Calculated properties

[optB88-vdW//rev-vdW-DF2] O2* dissociation to 2 O* on Cp/Ir(111) at 1.2 Cp/nm², 1.61 nm² of surface per periodic cell (remark: not checked against measurements): reaction energy relative to isolated adsorbed species, without coadsorbate interactions = -2.26 eV
[rev-vdW-DF2//r2SCAN+rVV10] Cu(111) clean surface, reaction Ti(NMe2)3* → Ti(NMe2)2* + NMe2* (further dissociation; following Ti(NMe2)4 → Ti(NMe2)3* + NMe2*; the grafted Ti is bonded to three Cu of the surface), cell cross-section 0.88 nm² parallel to the surface (remark: not checked against measurements): energy change of the reaction = 1.54 eV
[r2SCAN+rVV10] hydroxylated α-cristobalite SiO2(101) (single silanols, 4.9 OH/nm²), reaction O-SiH2Me* + O → O-SiH2(CH2)* + OH (hydrogen abstraction by a radical; following O-H* + SiH3Me → O-SiH2Me* + H2; the grafted Si is bonded to one O of the surface), calculated in a cell of 1.63 square nanometers (remark: not checked against measurements): E(separated products) − E(separated reactants) = -0.18 eV
[r2SCAN+rVV10//rev-vdW-DF2] loss of one H atom from adsorbed HCOOH to the Mo(110) surface, leaving COOH* and H*, at a C6H6 precoverage of 1.7 per nm², 1.75 nm² of surface per periodic cell (remark: not checked against measurements): reaction energy relative to isolated adsorbed species, without coadsorbate interactions = -0.54 eV
[RPBE//rev-vdW-DF2] the reaction Mo((CH3)3CN)2(N(CH3)2)2* + H* → Mo((CH3)3CN)2(N(CH3)2)* + HN(CH3)2* on Si-terminated hexagonal MoSi2(10-11) (remark: this method puts whole depositions too far uphill): reaction energy relative to isolated adsorbed species, without coadsorbate interactions = -1.83 eV
[rev-vdW-DF2 on r2SCAN+rVV10 geometries] amorphous InGaZnO4 network, reaction In-O + HF → In-F + H-O of one molecule with one In-O bond, at one 2.1 Å bond picked for a low product, with the attacked In bonded to 5 O, and the leaving O to 2 In and 2 Zn at angles of 101°, 119° and 128° to the bond (remark: the same calculation in r2SCAN+rVV10 missed its lab check on reaction energies; a learned potential made the glass; the search is unsure in glasses with a metal; the molecule falls apart with no barrier; the attacked bond doesn't fully break): reaction energy ΔE referenced to the isolated molecule and the bare glass, negative if favorable = -1.00 eV
[RPBE//rev-vdW-DF2] Hf(NH)F3*-to-Hf(HF)NF2* step over the Hf/N-terminated HfN(100) facet (remark: this method puts whole depositions too far uphill): reaction energy relative to isolated adsorbed species, without coadsorbate interactions = 2.79 eV
[r2SCAN+rVV10] m-WO3(001), clean surface, etch step *OH + *OH → *O + H2O(g) (H2O forming from OH and a neighbouring OH; once the site has reacted with 2 HCl), simulation cell with a 1.08 nm² cross-section parallel to the surface (remark: not checked against measurements; the initial surface may have a lower form): overall reaction energy to the desorbed products = 1.38 eV